{"compound": "gas-phase dissociative ionization e⁻ + SiH2(NMe2) → SiH2 + NMe2⁺ (rearranged) + 2 e⁻", "method": "r2SCAN-D4//ωB97X-D3(BJ)", "remark": "not checked against measurements", "thermochemical threshold Eth(0 K) [eV]": 9.09}
{"compound": "the gas-phase dissociative electron attachment e⁻ + TeCl(NHtBu) → TeCl + NHtBu⁻", "method": "B2GP-PLYP-D3(BJ)//ωB97X-D3(BJ)", "remark": "not checked against measurements", "thermochemical threshold Eth(0 K) [eV]": 1.56}
{"compound": "gas-phase dissociative ionization e⁻ + La(NHMe)3 → La(NHMe)2⁺ (rearranged) + NHMe + 2 e⁻", "method": "B2GP-PLYP-D3(BJ)//ωB97X-D3(BJ)", "remark": "not checked against measurements", "thermochemical threshold Eth(0 K) [eV]": 8.35}
{"compound": "the gas-phase dissociative ionization e⁻ + Ti(C5Me5)H3 → TiH3⁺ (rearranged) + C5Me5 + 2 e⁻", "method": "r2SCAN-D4//ωB97X-D3(BJ)", "remark": "not checked against measurements", "thermochemical threshold Eth(0 K) [eV]": 11.12}
{"compound": "gas-phase ion-pair formation e⁻ + Pt(OH)(dmap) → Pt(dmap)⁺ + OH⁻ + e⁻", "system": "dmap: 1-dimethylamino-2-propoxo", "method": "ωB97M-V//ωB97X-D3(BJ)", "remark": "not checked against measurements", "thermochemical threshold Eth(0 K) [eV]": 8.59}
{"compound": "gas-phase dissociative ionization e⁻ + AsH(NEtMe)2 → AsH(NEtMe) + NEtMe⁺ (rearranged) + 2 e⁻", "method": "r2SCAN-D4//ωB97X-D3(BJ)", "remark": "not checked against measurements", "thermochemical threshold Eth(0 K) [eV]": 7.34}
{"compound": "gas-phase ion-pair formation e⁻ + Co(C2Me2)(CO)2(NO) → Co(C2Me2)(CO)2⁺ + NO⁻ + e⁻", "system": "C2Me2: 2-butyne", "method": "PBE0-D3(BJ)//ωB97X-D3(BJ)", "remark": "not checked against measurements", "thermochemical threshold Eth(0 K) [eV]": 7.62}
{"compound": "gas-phase dissociative ionization e⁻ + SeCl(OSiMe3) → SeCl⁺ + OSiMe3 + 2 e⁻", "method": "ωB97M-V//ωB97X-D3(BJ)", "remark": "not checked against measurements", "thermochemical threshold Eth(0 K) [eV]": 12.14}